Calculated properties

Formula; Space group; Case; Functional; Seebeck coefficient α (no doping, 300 K) [μV K⁻¹]
trigonal SrCd2Sb2; P-3m1, No. 164; temperature: 300; a constant relaxation time in r2SCAN with spin-orbit coupling; -154